Compound, Symmetry, Case, expt., Functional, Remark, net magnetic moment μ [μ_B/atom]
L12 Fe₃Pt (111) surface, Pm3̄m, 4.2 Å film, -, PBEsol, -, 2.21
Cr3Se4, C2/m, -, -, r2SCAN, -, 1.43
orthorhombic FeB (iron boride), Cmcm, "(001) facet, 7.4 Å film", -, LDA, -, 0.65
tetragonal KFe₂As₂ (potassium iron arsenide), I4/mmm, "(101) facet, 3.6 Å film", -, PBE, -, 0.87
YHo3N4, Pm-3m, -, -, HSEsol, -, 1.50
orthorhombic Ti₂ZrVO₈ (titanium zirconium vanadium oxide), C222, -, -, PBE, -, 0.08
MnB2, P6/mmm, -, "saturation moment per atom 0.0833 μB (AlB2 type, bulk magnetic measurements)", HSEsol, not the ground state, 1.00
tetragonal intermetallic Fe₂CoAl (110) surface, P4/mmm, 5.8 Å film, -, BLYP, -, 1.54
rhombohedral intermetallic NiFe (101̄0) surface, R3̄m, 4.4 Å film, -, PBE, -, 1.80
monoclinic MoVS₃Te, Pm, -, -, r2SCAN, -, 0.12
MnPBr, Pca21, -, -, LDA, not the ground state, 0.33
MoSn2S6, C2/m, -, -, rev-vdW-DF2, -, 0.08
monoclinic Cr₃S₄, -, -, -, PBE, -, 1.36
monoclinic Ca₃MnO₄ (calcium manganese oxide), C2/m, "(010) facet, 6.6 Å film", -, PBE+U, -, 0.62
rhombohedral intermetallic Fe₅Ni (112̄0) surface, R3̄m, 5.8 Å film, -, PBE, -, 2.48
L10 CoNi (110) surface, -, 5.1 Å film, -, LDA, -, 1.20
BaCo2As2, I4/mmm, -, -, PBEsol, -, 0.02
hexagonal intermetallic CoCu (112̄0) surface, P6̄m2, 4.9 Å film, -, r2SCAN, -, 0.92
hexagonal Ti₃Co₃SiGe₂, P6̄, -, -, PBEsol, -, 0.00
rhombohedral CdCrSe₂ (cadmium chromium selenide), R3m, -, -, WC, -, 1.00
Cu2Sb-type MnAlGe (100) surface, -, 3.8 Å film, -, LDA, -, 1.05
orthorhombic TiVO₄ (titanium vanadium oxide), Cmmm, "(010) facet, 12.9 Å film", -, r2SCAN, -, 0.17
tolbachite (CuCl₂), C2/m, "nanosheet, 3 layers", -, LDA (VWN), -, 0.00
rocksalt NiO (110) surface, -, 8.7 Å film, -, PBEsol, not the ground state; doubtful, 0.16
intermetallic Fe₃Ga, -, "(111) slab, about 8 Å thick, with Mn for the outermost Fe", -, r2SCAN+rVV10, -, 2.36
monoclinic Co₅Ge₂Si₃, C2/m, -, -, PBEsol, -, 0.19
2H-BaMnO₃ (112̄0) surface, P6₃/mmc, 11.5 Å film, -, PBEsol, not the ground state, 0.58
PdNiGeSi, -, "(010) film, about 12 Å thick (on the ordered crystal's own axes), with Ta for the outermost Ge", -, PBE, -, 0.13
trigonal TiCrSb₂ (titanium chromium antimonide), P3̄m1, "(112̄0) facet, 8.1 Å film", -, r2SCAN, -, 0.86
PtFeCo6, Fm-3m, -, -, PBE, -, 1.63
Fe2PtPd, Pmmm, "(110) surface, 4.4 Å film", -, PBE, -, 1.75
β-H₂NiO₂, -, "nanosheet, 1 layer", -, PW91, -, 0.40